Computed values

monoclinic PbSnZn4Ge2As8 [C2] by PBEsol => mixing energy relative to Zn2SnGeAs4 and Zn2PbGeAs4 in the I-4 structure 0.583 meV per atom